formula & symmetry & functional & one-third of the trace of the high-frequency dielectric tensor & static refractive index n(0) averaged over directions \\
\hline
Li2SiTeSe2 & Cmc21 & GGA-PBEsol & 5.816 & 2.412 \\